DFT results

## CaLa3Pt2 in Pmc2_1, No. 26, (110) slab, t_film = 4.3 Å
r2SCAN meta-GGA results
density of electronic states g(E) within roughly 0.2 eV on either side of the Fermi level: 0.970 states/eV per atom

## cotunnite-type calcium fluoride, Er dopant on a Ca site, substituted fraction x = 1/8
TM results
calculated E_gap (HOMO-LUMO): 0.000 eV

## MgZnSiO4 in P2/m, No. 10
mBEEF results
m_e*: 0.38 m_0

## IrPd2Sn4, (10-11)-oriented film, thickness: approx. 11 Å, indexing: ordered cell, substitution: Pb for outermost Sn
r2SCAN meta-GGA results
density of electronic states g(E) within roughly 0.2 eV on either side of the Fermi level: 0.454 states/eV per atom

## Sc2TaNbO8 in P2, No. 3, neutral native Nb interstitial, 24-site supercell, all Δμ = 0 relative to the elemental phases
MACE-MPA-0 (machine-learned potential) results
defect formation energy: 3.0 eV

## La2Y2Sc2O9 in Cm, No. 8, neutral antisite Y on the La sublattice (site 1 of 2), 30-site supercell
r2SCAN meta-GGA results
average displacement of first-nearest-neighbor atoms away from the defect site: -0.079 Å
maximum host-atom displacement Δr_max: 0.126 Å

## YBiSb4O8BrCl in I4mm, No. 107
DFT (PBEsol) results
polycrystalline longitudinal sound velocity: 4.549 km/s
transverse acoustic velocity v_T in polycrystalline form: 2.555 km/s
θ_D^el: 336.6 K

## GaAlS3 in Pnma, No. 62, neutral Al vacancy, 40-site supercell, all Δμ = 0 relative to the elemental phases
DFT (PBEsol) results
remark: doubtful: the cell, or its vacuum, may be too small for this result
defect formation energy: 4.7 eV